Compound  System  Functional  Remark  Result
HfCp2Cl2 adsorbed on β-Si3N4(0001) with 6.0 F and 6.0 NH per nm²  coverage 0.67 per nm², intact  r²SCAN+rVV10  -  total Bader charge summed over the adsorbate atoms, net of nuclear charge 0.05 e; E_vac(after adsorption) − E_vac(before adsorption) -0.27 eV
CCN adsorbed on the Si-terminated C54 TiSi₂(111) surface  -  rev-vdW-DF2  the surface itself rearranges  q_Bader(ads) -3.57 e; Δφ on adsorption at 1.36 nm² per adsorbate 0.07 eV; highest unscaled harmonic adsorbate frequency ω_max 1116 cm-1
Sn(NMe2)4 adsorbed on bare Cu(111)  coverage 0.67 per nm², intact  r²SCAN+rVV10  partly dissociated, with a bond stretched by over 18%; at best metastable, as a reacted form is lower in r2SCAN+rVV10  total Bader charge summed over the adsorbate atoms, net of nuclear charge -0.39 e; adsorbate-induced work-function shift, Δφ -0.70 eV
adsorbed Ni(CH₂CHCH) on Al/Ni-terminated NiAl(110)  -  rev-vdW-DF2  -  q_Bader(ads) -1.33 e; Δφ on adsorption at 0.94 nm² per adsorbate -0.48 eV; highest unscaled harmonic adsorbate frequency ω_max 3076 cm-1
CoCp(CO)2 adsorbed on bare W(110)  coverage 0.88 per nm², intact  r²SCAN+rVV10  at best metastable, as a reacted form is lower in r2SCAN+rVV10  total Bader charge summed over the adsorbate atoms, net of nuclear charge -2.44 e; adsorbate-induced work-function shift, Δφ -0.89 eV
EtOH adsorbed on bare InP(110)  coverage 0.68 per nm², intact  r²SCAN+rVV10  -  total Bader charge summed over the adsorbate atoms, net of nuclear charge 0.01 e; E_vac(after adsorption) − E_vac(before adsorption) -0.49 eV
(benzene)(1,3-cyclohexadiene)ruthenium adsorbed on hydroxylated anatase TiO2(001), with 4.7 terminal OH per nm²  coverage 0.78 per nm², intact  r²SCAN+rVV10  the real surface's reconstruction is left out  total Bader charge summed over the adsorbate atoms, net of nuclear charge 0.09 e; E_vac(after adsorption) − E_vac(before adsorption) -0.70 eV
adsorbed SiHCH₃ on Co/Si-terminated CoSi(100)  -  rev-vdW-DF2  some starts fell apart, so it may be short-lived  q_Bader(ads) 0.25 e; Δφ on adsorption at 1.17 nm² per adsorbate -0.41 eV; highest unscaled harmonic adsorbate frequency ω_max 3039 cm-1
HexSH adsorbed on bare Co(0001)  coverage 0.68 per nm², intact  r²SCAN+rVV10  at best metastable, as a reacted form is lower in r2SCAN+rVV10  total Bader charge summed over the adsorbate atoms, net of nuclear charge -0.09 e; adsorbate-induced work-function shift, Δφ -1.00 eV; absolute Hirshfeld spin moment of the adsorbate 0.05 μ_B
CH₃C(CH₂)N on Al-terminated Al₃Ta(110)  -  rev-vdW-DF2  -  q_Bader(ads) -1.56 e; Δφ on adsorption at 1.4 nm² per adsorbate -0.11 eV; highest unscaled harmonic adsorbate frequency ω_max 3132 cm-1
HBr adsorbed on bare β-Ga2O3(010)  coverage 0.73 per nm², intact  r²SCAN+rVV10  the surface is metastable, as it has a lower form; at best metastable, as a reacted form is lower in r2SCAN+rVV10  total Bader charge summed over the adsorbate atoms, net of nuclear charge 0.11 e; E_vac(after adsorption) − E_vac(before adsorption) -0.57 eV
GaMe adsorbed on α-cristobalite SiO2(101) with 4.9 single silanols per nm²  coverage 0.61 per nm², intact  r²SCAN+rVV10  at best metastable, as a reacted form is lower in r2SCAN+rVV10  total Bader charge summed over the adsorbate atoms, net of nuclear charge 0.10 e; E_vac(after adsorption) − E_vac(before adsorption) 0.01 eV
CH₂C(O)CHC(CH₂)O* on Ru(10-15)  -  rev-vdW-DF2  -  q_Bader(ads) -1.17 e; Δφ on adsorption at 1.35 nm² per adsorbate -0.12 eV; highest unscaled harmonic adsorbate frequency ω_max 3084 cm-1
CoCp2 adsorbed on bare cubic TaN(100), distorted  coverage 0.65 per nm², intact  r²SCAN+rVV10  the program warned about an electronic state; partly dissociated, with a bond stretched by over 18%; the thin slab distorts; the surface is metastable, as it has a lower form  total Bader charge summed over the adsorbate atoms, net of nuclear charge -1.08 e; adsorbate-induced work-function shift, Δφ -0.08 eV; absolute Hirshfeld spin moment of the adsorbate 0.04 μ_B
H2S adsorbed on GaN(0001), with NH2 on three in four of the top Ga atoms and NH3 on the rest  coverage 0.95 per nm², intact  r²SCAN+rVV10  the slab has an unscreened polarization field  total Bader charge summed over the adsorbate atoms, net of nuclear charge -0.03 e; E_vac(after adsorption) − E_vac(before adsorption) 0.45 eV
adsorbed HCl on Ge(110):H with every surface Ge site bearing one H  coverage 0.74 per nm², intact  r²SCAN+rVV10  -  total Bader charge summed over the adsorbate atoms, net of nuclear charge -0.03 e; E_vac(after adsorption) − E_vac(before adsorption) 0.28 eV
Rh(PF3) adsorbed on Al/Rh-terminated RhAl(110)  -  rev-vdW-DF2  -  q_Bader(ads) -0.96 e; Δφ on adsorption at 1.01 nm² per adsorbate 0.25 eV; highest unscaled harmonic adsorbate frequency ω_max 797 cm-1
SiHCl adsorbed on Rh(211)  -  rev-vdW-DF2  some starts fell apart, so it may be short-lived  q_Bader(ads) 0.45 e; Δφ on adsorption at 1.07 nm² per adsorbate 0.15 eV; highest unscaled harmonic adsorbate frequency ω_max 1520 cm-1
atomic F coadsorbed with 8.9 preadsorbed C atoms per nm² on Mo(110)  1.12 nm² cell  rev-vdW-DF2  the surface itself rearranges; the layer rearranges into a lower form than its reference; the layer has a lower arrangement that the search missed; may include a further rebuilding of the surface  q_Bader(ads) -0.61 e; ΔWF on adsorption 0.49 eV; highest unscaled harmonic adsorbate frequency ω_max 586 cm-1
SiH₄ on clean monoclinic HfO₂(001)  coverage 0.95 per nm², intact  r²SCAN+rVV10  the surface is metastable, as it has a lower form; at best metastable, as a reacted form is lower in r2SCAN+rVV10; a bond of the surface opens  total Bader charge summed over the adsorbate atoms, net of nuclear charge 0.22 e; E_vac(after adsorption) − E_vac(before adsorption) -0.10 eV
Cp adsorbed on Si-terminated CoSi2(111) precovered with 2.0 Co(Cp) per nm²  1.49 nm² cell  rev-vdW-DF2  -  q_Bader(ads) -0.65 e; ΔWF on adsorption 0.30 eV; highest unscaled harmonic adsorbate frequency ω_max 3137 cm-1
N* on Si-terminated tetragonal MoSi₂(112) with additional Si preadsorbed at a coverage of 16.9 nm⁻²  1.24 nm² cell  rev-vdW-DF2  the surface itself rearranges; the layer rearranges into a lower form than its reference; the layer has a lower arrangement that the search missed  q_Bader(ads) -2.18 e; ΔWF on adsorption 0.05 eV; highest unscaled harmonic adsorbate frequency ω_max 557 cm-1
Ni(tmeda)Cl2 adsorbed on Ni/Si-terminated NiSi(111) precovered with 2.6 Si per nm²  1.54 nm² cell, tmeda: tetramethylethylenediamine  rev-vdW-DF2  an adsorbed state may be short-lived  q_Bader(ads) -0.49 e; ΔWF on adsorption -1.25 eV; highest unscaled harmonic adsorbate frequency ω_max 3058 cm-1
atomic F adsorbed on bare rutile GeO2(110)  coverage 0.93 per nm²  r²SCAN+rVV10  a self-trapped state could be lower; the gap nearly closes, so it's sensitive to the cell and method  total Bader charge summed over the adsorbate atoms, net of nuclear charge -0.71 e; E_vac(after adsorption) − E_vac(before adsorption) 0.39 eV; absolute Hirshfeld spin moment of the adsorbate 0.00 μ_B
C₂H₄ adsorbed at the fluorinated (0001) face of α-Al₂O₃, 15.3 bridging F per square nanometre  coverage 0.73 per nm², intact  r²SCAN+rVV10  -  total Bader charge summed over the adsorbate atoms, net of nuclear charge 0.02 e; E_vac(after adsorption) − E_vac(before adsorption) -0.02 eV
atomic H coadsorbed with 6.8 preadsorbed Cl atoms per nm² on Ir(111)  1.03 nm² cell  rev-vdW-DF2  -  q_Bader(ads) -0.07 e; ΔWF on adsorption 0.27 eV; highest unscaled harmonic adsorbate frequency ω_max 2113 cm-1
SiH₂I₂/RuAl(110), clean surface  coverage 1.00 per nm², intact  r²SCAN+rVV10  at best metastable, as a reacted form is lower in r2SCAN+rVV10  total Bader charge summed over the adsorbate atoms, net of nuclear charge 0.09 e; adsorbate-induced work-function shift, Δφ -0.97 eV
SiCl₄/diamond(100)-(2×1) with one H on every dimer atom  coverage 0.99 per nm², intact  r²SCAN+rVV10  -  total Bader charge summed over the adsorbate atoms, net of nuclear charge -0.01 e; E_vac(after adsorption) − E_vac(before adsorption) -0.01 eV
H₂S/ZrN(100), clean surface  coverage 0.73 per nm², intact  r²SCAN+rVV10  the program warned about an electronic state; at best metastable, as a reacted form is lower in r2SCAN+rVV10  total Bader charge summed over the adsorbate atoms, net of nuclear charge -0.05 e; adsorbate-induced work-function shift, Δφ -0.02 eV
Hf(NEt2)4 adsorbed on TiN(111), with a full layer of O in the places of the next N  coverage 0.68 per nm², intact  r²SCAN+rVV10  an idealized termination; a bond of the surface opens  total Bader charge summed over the adsorbate atoms, net of nuclear charge 0.31 e; adsorbate-induced work-function shift, Δφ -2.04 eV
MeSO3H adsorbed on Si(100)-(2×1), with one OH and one H on each dimer, and every OH on the same side of the row  coverage 0.85 per nm², intact  r²SCAN+rVV10  at best metastable, as a reacted form is lower in r2SCAN+rVV10  total Bader charge summed over the adsorbate atoms, net of nuclear charge -0.06 e; E_vac(after adsorption) − E_vac(before adsorption) -0.28 eV
adsorbed Al(CH₃)Br on Al/Sc-terminated Al₃Sc(111)  -  rev-vdW-DF2  -  q_Bader(ads) -0.35 e; Δφ on adsorption at 1.16 nm² per adsorbate 0.04 eV; highest unscaled harmonic adsorbate frequency ω_max 3022 cm-1